AlZn2Rh3 (Cmmm, #65), neutral Vac_Al defect, 36-atom simulation cell by HSE03 => average DOS within approximately ±0.4 eV of the Fermi level 0.367 states/eV per atom
CdMg2S2Se (Cmc21, #36) by MACE-MPA-0+D3(BJ) (machine-learned potential) => bulk modulus B 53 GPa
ordered In0.125Ga0.875P0.625As0.375 (Pm, #6) by HSE => calculated maximum gap around the Fermi energy 1.744 eV, calculated E_gap (HOMO-LUMO) 1.744 eV
TiNb3CN3 (R3m), (11-20) surface, 4.6 Å film by GGA-PBEsol => γ_surf 2.90 J m⁻²
ZnNbTi2 (P4/mmm, #123), neutral Zn_Ti defect, 32-atom host supercell, chemical potentials taken from the elemental phases by HSE (remark: doubtful: it includes the strain energy of another functional's geometry) => ΔE_f 0.11 eV
BaHCl2 (P2/m, #10) by PET-MAD-S 1.6 (machine-learned potential) => VRH shear modulus G 13.01 GPa, VRH-averaged elastic modulus E 34.56 GPa, highest Γ-point phonon frequency of the simulation cell 4429 1/cm, VRH Poisson's ratio 0.328, v_L (polycrystal) 3.821 km/s, isotropic aggregate V_S 1.934 km/s
Cu4Y3Si4 (C2/m, #12), Co_Cu defect, 1 in every 12 substituted by GGA-PBEsol (remark: doubtful) => total magnetization of the cell 0.248 Bohr magnetons, maximum local spin moment 0.183 Bohr magnetons
MgIrGe (P4/nmm), (100) surface, 12.2 Å film by HSE => average DOS within approximately ±0.2 eV of the Fermi level 0.342 states/eV per atom
GaAl3PAs3 (P3m1), neutral As vacancy (next to 3 Al and 1 Ga), 32-atom cell, from the pure elements by r²SCAN => ΔE_f 4.22 eV
AgAuHf (P4/nmm, #129), Ni_Au defect, 1 in every 8 substituted by GGA-PBEsol => average DOS within approximately ±0.4 eV of the Fermi level 0.420 states/eV per atom
Zr2N2Te (P63/mmc, #194), Bi_Te defect, 1 in every 6 substituted by r²SCAN => substitutional energy 1.66 eV
Zr6MnSn2 (P-62m) by GGA-PBEsol => mean atomic volume 20.8 Å^3/atom
ordered KLiS0.5Se0.5 (P4mm, #99) by HSE => calculated maximum gap around the Fermi energy 3.780 eV, calculated E_gap (HOMO-LUMO) 3.780 eV
MgRhCu2 (P4/mmm), neutral N interstitial, 32-atom cell, from the pure elements by LDA (remark: doubtful: it includes the strain energy of another functional's geometry) => ΔE_f -0.81 eV
Pt2Cu (R-3m), (0001) surface, 13.2 Å film by PET-OMAD-S (machine-learned potential) => γ_surf 1.10 J m⁻²
Pd5AgAu2 (Cmmm) by r2SCAN+rVV10 => average DOS within approximately ±0.4 eV of the Fermi level 1.054 states/eV per atom, E_mix (ref. Pd5Ag3 and Pd5Au3, both Cmmm) -11.91 meV atom⁻¹
TiSi2O6 (Cc) by optB88-vdW (remark: doubtful: it includes the strain energy of another functional's geometry) => E_mix (ref. SiO2 and TiO2, both C2/c) 35.76 meV atom⁻¹
Cd4ZnS4Te (I-4m2), As substituting for S (next to 4 Cd), 1 in 12 by r²SCAN => unit-cell edge length a 4.139 angstrom, unit-cell parameter c 30.36 angstrom, average distance from the dopant site to its 4 nearest neighbors 2.558 angstrom, change in cell volume per atom 0.603 %
Ta2ThO7 (C2/m, #12), F_O defect (site 1 of 7), 1 in every 28 substituted by HSE (remark: doubtful: it includes the strain energy of another functional's geometry) => substitutional energy 1.12 eV
Ti2CuAl3 (P63/mmc), (10-10) surface, 4.4 Å film by PBEsol+DMFT => largest paramagnetic-state d-shell local moment at long times 0.555 Bohr magnetons, maximum equal-time d-shell moment 1.731 Bohr magnetons, quasiparticle mass enhancement factor m*/m_b 1.408
InMgBa4 (110) (P4/mmm, #123), slab thickness = 12.0 Å by PET-MAD-S 1.6 (machine-learned potential) => γ_surf 0.37 J m⁻²
CrCuSrAs2 (I-4m2, #119) by HSE => magnetization M 0.60 μB/atom
ordered Hf0.5Ti0.5N (P63/mmc, #194) by GGA-PBEsol => bulk modulus B 273 GPa
AgPt9Y2 (P4/mmm, #123), neutral Y_Pt defect (site 4 of 4), 24-atom simulation cell by r²SCAN => average DOS within approximately ±0.4 eV of the Fermi level 0.568 states/eV per atom
wurtzite GaAs (P63mc, #186), W_Ga defect, 1 in every 24 substituted by r²SCAN => unit-cell edge length a 3.998 angstrom, unit-cell parameter c 6.597 angstrom, average distance from the dopant site to its 4 nearest neighbors 2.444 angstrom, change in cell volume per atom 0.448 %
LaBiO2Se (P21/m), (010) surface, 6.1 Å film by mTASK => ionization potential 4.24 eV
Co5Ti (Cmmm, #65) by LDA => average DOS within approximately ±0.2 eV of the Fermi level 1.118 states/eV per atom, DOS spin polarization near E_F -40.92 %, maximum local spin moment 1.260 Bohr magnetons
Cu2Ru3TaTi4 (Cm, #8), neutral Ru_Ti defect (site 3 of 4), 30-atom host supercell, chemical potentials taken from the elemental phases by HSE (remark: doubtful: it includes the strain energy of another functional's geometry) => ΔE_f 1.46 eV
AlCu5Co (11-20) (R3m, #160), slab thickness = 6.4 Å by EAM (force field) => γ_surf 1.68 J m⁻²
ordered Sc0.625Al0.375N (R-3m, #166), C_N defect (site 3 of 4), 4.17% C-doped by r2SCAN+D3(BJ)-ATM (remark: doubtful: the moment doesn't fit the electron count, so bands are partly filled on this k-mesh) => total magnetization of the cell 0.625 Bohr magnetons, maximum local spin moment 0.276 Bohr magnetons
Ga2AuSc3 (110) (P4/mmm, #123), slab thickness = 4.8 Å by rev-vdW-DF2 (remark: doubtful: it includes the strain energy of another functional's geometry) => γ_surf 1.35 J m⁻²
ordered Ba0.5Sr0.5MnF6 (R-3m, #166) by GGA-PBEsol => bulk modulus B 60 GPa